Crystal & Space group & System & Functional & Remark & Result \\
\hline
Pt5 V1 & P4/mmm & - & DFT-PBEsol & - & density of states within about 0.2 eV of the Fermi level 1.166 states/eV per atom \\
C3 Si1 Ta4 & Pmm2 & - & DFT-HSE06 & - & density of states within about 0.2 eV of the Fermi level 0.182 states/eV per atom; shear modulus (Hill average) 100.3 GPa; Young's modulus (Hill average) 266.0 GPa; Poisson's ratio (Hill average) 0.326; longitudinal speed of sound in a polycrystal 5.528 km/s; transverse speed of sound in a polycrystal 2.808 km/s \\
As2 Nb1 Sn2 Ti1 & P4mm & - & DFT-r2SCAN & - & density of states within about 0.2 eV of the Fermi level 0.295 states/eV per atom \\
Se6 Sn1 Ta1 Ti1 & P3m1 & +2% biaxial strain in (10$\bar{1}$0), no Poisson relaxation & BEEF-vdW & - & density of states within about 0.2 eV of the Fermi level 0.397 states/eV per atom; energy relative to the unstrained cell 3.366 meV/atom; mean in-plane stress, positive in tension 1.079 GPa \\
Bi1 Hf3 & Pm$\bar{3}$n & - & SCAN+rVV10 & - & density of states within about 0.2 eV of the Fermi level 1.129 states/eV per atom \\
Mn1 V3 & P4/mmm & - & DFT-PBEsol & - & density of states within about 0.2 eV of the Fermi level 0.775 states/eV per atom; mean Fermi velocity 4.704 10⁵ m/s; shear modulus (Hill average) 90.63 GPa; Young's modulus (Hill average) 240.1 GPa; elastic constant C11 402.9 GPa; elastic constant C12 151.2 GPa \\
Pd1 Sn2 & Fm$\bar{3}$m & uniaxially strained by +1.5% along [001] & revTPSS & - & density of states within about 0.2 eV of the Fermi level 0.392 states/eV per atom; mean Fermi velocity 9.538 10⁵ m/s; energy relative to the unstrained cell 0.604 meV/atom; uniaxial stress, positive in tension 0.805 GPa \\
ordered In$_{0.25}$Ga$_{0.75}$Y & P4/mmm & - & MS2 & - & density of states within about 0.2 eV of the Fermi level 0.468 states/eV per atom \\
Hf1 Ru2 Si2 & I4/mmm & - & DFT-HSE06 & - & density of states within about 0.2 eV of the Fermi level 0.233 states/eV per atom; shear modulus (Hill average) 98.64 GPa; Young's modulus (Hill average) 256.8 GPa; elastic constant C11 345.3 GPa; elastic constant C12 165.2 GPa; elastic constant C13 139.6 GPa \\
As1 Au2 Bi1 Ca2 & P3m1 & - & OFR2 & - & density of states within about 0.2 eV of the Fermi level 0.085 states/eV per atom \\
AlB2-type HfB2 & P6/mmm & - & HISS & - & density of states within about 0.2 eV of the Fermi level 0.075 states/eV per atom \\
Ni1 Pt2 Ti1 & P4/mmm & - & SCAN & - & density of states within about 0.2 eV of the Fermi level 0.242 states/eV per atom; mean Fermi velocity 3.266 10⁵ m/s \\
InGa2Al & R-3m & - & DFT-PBEsol & - & density of states within about 0.2 eV of the Fermi level 0.425 states/eV per atom; mean Fermi velocity 11.82 10⁵ m/s; elastic constant C11 68.58 GPa; elastic constant C12 46.30 GPa; elastic constant C13 50.57 GPa; elastic constant C33 69.95 GPa \\
Al2 Cu1 Ni1 Ru2 Ti2 & P$\bar{4}$m2 & - & DFT-r2SCAN & - & density of states within about 0.2 eV of the Fermi level 0.676 states/eV per atom \\
NiCuTe & F-43m & at 5 GPa & DFT-HSE06 & - & density of states within about 0.2 eV of the Fermi level 0.367 states/eV per atom; mean Fermi velocity 8.403 10⁵ m/s \\
Al3 Li1 & Cmmm & - & r²SCAN+SOC & - & density of states within about 0.2 eV of the Fermi level 0.364 states/eV per atom; mean Fermi velocity 11.31 10⁵ m/s \\
B1 Pt1 Rh2 Sc1 & P4/mmm & - & DFT-r2SCAN & - & density of states within about 0.2 eV of the Fermi level 0.047 states/eV per atom \\
Cu1 Hf1 Ir1 Sc1 & F$\bar{4}$3m & - & DFT-PBEsol & - & density of states within about 0.2 eV of the Fermi level 0.686 states/eV per atom; mean Fermi velocity 4.009 10⁵ m/s; shear modulus (Hill average) 51.42 GPa; Young's modulus (Hill average) 139.3 GPa; elastic constant C11 203.8 GPa; elastic constant C12 138.5 GPa \\
Ba1 Pt1 Te1 & P$\bar{6}$m2 & - & DFT (LDA) & - & density of states within about 0.2 eV of the Fermi level 0.098 states/eV per atom \\
Al1 La3 O1 & Pm$\bar{3}$m & - & LDA+SOC & - & density of states within about 0.2 eV of the Fermi level 0.642 states/eV per atom \\
A15 Nb$_3$Rh & - & biaxial ε$_∥$ = +2%, (111) plane & WC & - & density of states within about 0.2 eV of the Fermi level 0.814 states/eV per atom; energy relative to the unstrained cell 11.14 meV/atom; mean in-plane stress, positive in tension 5.239 GPa \\
Hf1 Se4 Sn1 & C2/m & - & OFR2 & - & density of states within about 0.2 eV of the Fermi level 0.218 states/eV per atom \\
MgPt2Zn2Ga2 & R-3m & - & DFT-r2SCAN & - & density of states within about 0.2 eV of the Fermi level 0.221 states/eV per atom \\
Al3 La2 Pt1 & R$\bar{3}$m & under 0.5 GPa pressure & WC & - & density of states within about 0.2 eV of the Fermi level 0.550 states/eV per atom \\
Mg1 Sn2 Y1 & I4/mmm & - & DFT-PBEsol & - & density of states within about 0.2 eV of the Fermi level 0.420 states/eV per atom; mean Fermi velocity 6.383 10⁵ m/s; shear modulus (Hill average) 34.73 GPa; Young's modulus (Hill average) 87.54 GPa; elastic constant C11 87.66 GPa; elastic constant C12 45.08 GPa \\
B1 Li1 Ti1 & Cmcm & - & DFT-PBEsol & - & density of states within about 0.2 eV of the Fermi level 0.658 states/eV per atom; shear modulus (Hill average) 36.36 GPa; Young's modulus (Hill average) 88.06 GPa; Poisson's ratio (Hill average) 0.211; longitudinal speed of sound in a polycrystal 5.934 km/s; transverse speed of sound in a polycrystal 3.592 km/s \\
B1 Ca1 Co3 & Pm$\bar{3}$m & - & DFT-PBEsol & - & density of states within about 0.2 eV of the Fermi level 1.165 states/eV per atom; spin polarisation near the Fermi level -84.63 %; shear modulus (Hill average) 71.43 GPa; Young's modulus (Hill average) 185.8 GPa; largest spin moment on one atom 0.727 μB; Poisson's ratio (Hill average) 0.300 \\
ordered PbGe$_{0.4}$Si$_{0.6}$ & R3m & - & MS1 & - & density of states within about 0.2 eV of the Fermi level 0.441 states/eV per atom \\
Ir1 Ta2 & I4/mcm & - & vdW-DF-C09 & - & density of states within about 0.2 eV of the Fermi level 0.839 states/eV per atom \\
AgCu8 & I4/mmm & +2.4% biaxial strain in the (001) plane & BEEF-vdW & doubtful: the k-mesh, or the interpolation on it, may be too coarse & density of states within about 0.2 eV of the Fermi level 0.297 states/eV per atom \\
Ba1 Ge1 In4 Si2 & P4/mmm & - & DFT-HSE06 & - & density of states within about 0.2 eV of the Fermi level 0.432 states/eV per atom \\
BaCu2Al & R-3m & +1.5% uniaxial strain along [0001] & DFT-PBEsol & - & density of states within about 0.2 eV of the Fermi level 0.515 states/eV per atom; mean Fermi velocity 5.685 10⁵ m/s; energy relative to the unstrained cell 0.992 meV/atom; uniaxial stress, positive in tension 1.073 GPa \\